Simulation summary

Q: What does r2SCAN and r2SCAN+rVV10 give for SrAu2GeSe4 [I222, no. 23] (remark: signs depend on the cell's orientation)?
A: The Pockels coefficient (r41) is 5.42 pm/V, the Pockels coefficient (r63) is 2.19 pm/V and the Pockels coefficient (r52) is 2.03 pm/V.